Simulation summary

formula & functional & remark & n(1550 nm) \\
\hline
a-Ga6Ge50Te44 & r2SCAN with HSE06's shift & a learned potential made the glass & 4.656 \\
a-As34Sb14Te52 & r2SCAN with HSE06's shift & a learned potential made the glass & 4.597 \\
amorphous Ge24Sb19Se43Te14 & r2SCAN with HSE06's shift & a learned potential made the glass & 3.375 \\
a-Ge45Se38Te17 & r2SCAN with HSE06's shift & a learned potential made the glass & 3.558 \\
amorphous Sb54Se46 & r2SCAN with HSE06's shift & a learned potential made the glass & 4.397 \\
amorphous Ge33As30Sb6Te31 & r2SCAN with HSE06's shift & a learned potential made the glass & 4.893 \\
a-As21Ge20S20Se39 & r2SCAN with HSE06's shift & a learned potential made the glass & 2.535 \\
a-Ge15Se35Te50 & r2SCAN with HSE06's shift & a learned potential made the glass & 3.505 \\
amorphous As41Ge22S37 & r2SCAN with HSE06's shift & a learned potential made the glass & 2.946 \\
a-As15Se46Si39 & r2SCAN with HSE06's shift & a learned potential made the glass & 2.544 \\
a-Ge5S6Se89 & r2SCAN with HSE06's shift & a learned potential made the glass & 2.591 \\
a-Se86Sn14 & r2SCAN with HSE06's shift & a learned potential made the glass & 2.804 \\
amorphous Ge42As22S36 & r2SCAN with HSE06's shift & a learned potential made the glass & 3.592 \\
a-Ge15S40Se16Te29 & r2SCAN with HSE06's shift & a learned potential made the glass & 2.860 \\
a-Ge5S71Se19Te5 & r2SCAN with HSE06's shift & a learned potential made the glass & 2.250 \\
a-Ge32Se12Te56 & r2SCAN with HSE06's shift & a learned potential made the glass & 4.041 \\
a-Ge15S21Se64 & r2SCAN with HSE06's shift & a learned potential made the glass & 2.364 \\
a-Sb32Si13Te55 & r2SCAN with HSE06's shift & a learned potential made the glass & 4.064 \\
a-Ge14Se15Te71 & r2SCAN with HSE06's shift & a learned potential made the glass & 4.356 \\
a-As33Te67 & r2SCAN with HSE06's shift & a learned potential made the glass & 4.596 \\
a-S62Sb38 & r2SCAN with HSE06's shift & a learned potential made the glass & 2.701 \\
a-Ge45Sb21Te34 & r2SCAN with HSE06's shift & a learned potential made the glass & 5.313 \\
a-As35S24Sb25Se16 & r2SCAN with HSE06's shift & a learned potential made the glass & 3.318 \\
amorphous Ge20Te75Se5 & r2SCAN with HSE06's shift & a learned potential made the glass & 4.409 \\
a-As23S69Se8 & r2SCAN with HSE06's shift & a learned potential made the glass & 2.317 \\
a-Se0.7Ga0.3 & r2SCAN with HSE06's shift & a learned potential made the glass & 2.650 \\
amorphous As25Se51S24 & r2SCAN with HSE06's shift & a learned potential made the glass & 2.621 \\
amorphous As7S55Te38 & r2SCAN with HSE06's shift & a learned potential made the glass & 3.394 \\
amorphous As48Se52 & r2SCAN with HSE06's shift & a learned potential made the glass & 3.003 \\
a-Ge33S23Se44 & r2SCAN with HSE06's shift & a learned potential made the glass & 2.310 \\
amorphous Sb34Te36Se30 & r2SCAN with HSE06's shift & a learned potential made the glass & 4.591 \\
amorphous Ge27As12Sb10Te51 & r2SCAN with HSE06's shift & a learned potential made the glass & 4.441 \\